Task: estimate the DFT (PBE) result for the HO–Si–CH2–Si–NH2 surface dimer.
Answer: combined strain and steric hindrance energy 0.17 eV per dimer and IP 3.95 eV

Q: What does DFT (PBE) give for the +2% strained H-Si(NH)-O-Si-OH dimer?
A: The combined strain and steric hindrance energy is 0.63 eV per dimer.